First-principles data

PBEsol on HSE06 geometries run on wurtzite gallium mononitride (P63mc, no. 186), Cd atom occupying a Ga lattice site complexed with a Mn atom occupying a Ga lattice site (Cd_Ga–Mn_Ga), charge +1, spin 1, about Cs symmetry, nucleus: Ga with 4 N at 1.92 to 2.01 Å, 3.22 Å from the atom with the most spin, mean of 2 alike (remark: the isotropic part lacks core polarization) finished: isotropic hyperfine parameter a(⁶⁹Ga) = 25.6 MHz, axial hyperfine coupling constant b of ⁶⁹Ga (with A∥ = a + 2b) = 2.84 MHz